PBEsol predicts that Mn substituting for Al in NiAs-type AlAs in P63/mmc (1 in 18) has a spin polarisation near the Fermi level of 5.73 %, a total spin moment per cell of 3.252 Bohr magnetons and a maximum local spin moment of 3.223 Bohr magnetons.

HSE06 predicts that orthorhombic Fe₄PtNi (110) in #47 (4.2 Å thick) (remark: doubtful) has a spin polarisation near the Fermi level of -19.01 %.

r2SCAN+rVV10 gives a neutral V_Si center in tetragonal CaFe₂SiP in #107 (25 atoms per supercell) (remark: doubtful) a spin polarisation near the Fermi level of -19.44 % and a maximum local spin moment of 2.408 Bohr magnetons.

AM05 gives rhombohedral Ru₂Ni₂Cu₃ (11-20) in #160 (6.4 Å thick) (remark: doubtful: the smearing may have much effect on the result) a spin polarisation near the Fermi level of -8.63 % and a maximum local spin moment of 0.290 Bohr magnetons.

r2SCAN predicts that an In_Pd center (site 2 of 4) in tetragonal YV₂Pd₉ in #123 (1 in every 18 substituted) has a spin polarisation near the Fermi level of 57.46 %, a total spin moment per cell of 7.471 Bohr magnetons and a maximum local spin moment of 1.921 Bohr magnetons.

PBEsol predicts that Co8Fe4SiGe3 in Pm-3m (remark: doubtful) has a spin polarisation near the Fermi level of -55.10 %.

PBEsol predicts that a (110)-oriented film of Sn₃AsTe₂ (thickness ≈ 12 Å, indices referred to the ordered cell, Ti substituted for the outermost Sn) has a spin polarisation near the Fermi level of 77.80 % and a maximum local spin moment of 1.169 Bohr magnetons.

r2SCAN predicts that trigonal Co₃Si₂Ge in #164 has a spin polarisation near the Fermi level of -38.64 %, a G_H of 72.17 GPa, a polycrystalline Young's modulus (Hill) of 194.1 GPa, a maximum local spin moment of 0.967 Bohr magnetons, a Poisson's ratio (Voigt–Reuss–Hill average) of 0.345 and a longitudinal sound velocity v_l (polycrystalline) of 6.323 km s⁻¹.

PBEsol gives a Ga_Pt center in orthorhombic FePtPdNi₅ in #38 (1 in every 4 substituted) (remark: doubtful: the average over energy may be far from the value at the Fermi level itself, and can even change the other way) a spin polarisation near the Fermi level of -46.19 %.

vdW-DF2 gives the (110) surface of CoPdNi2 in P4/mmm (3.6 Å film) (remark: doubtful) a spin polarisation near the Fermi level of -73.55 %.

PBEsol gives tetragonal Co₂NiCu (100) in #119 (5.3 Å thick) (remark: doubtful) a spin polarisation near the Fermi level of -70.96 %.

r2SCAN gives tetragonal RhCo₂Pt (100) in #119 (5.5 Å thick) (remark: doubtful) a spin polarisation near the Fermi level of -49.18 %.

r2SCAN+rVV10 predicts that monoclinic CoPd₄ in #12 has a spin polarisation near the Fermi level of -44.32 % and a maximum local spin moment of 2.241 Bohr magnetons.

r2SCAN gives a Ba_Sr center in cubic Sr₂TiRuO₆ in #225 (1 in every 8 substituted) a spin polarisation near the Fermi level of -98.35 %, a total spin moment per cell of 8 Bohr magnetons and a maximum local spin moment of 1.244 Bohr magnetons.

r2SCAN+rVV10 predicts that tetragonal TaNbMoMn (110) in #99 (6.6 Å thick) (remark: doubtful) has a spin polarisation near the Fermi level of -27.92 %.

HSE06 predicts that a Se_P center in trigonal U₂PN₂ in #164 (1 in every 6 substituted) has a spin polarisation near the Fermi level of 93.18 %, a total spin moment per cell of 19 Bohr magnetons and a maximum local spin moment of 1.282 Bohr magnetons.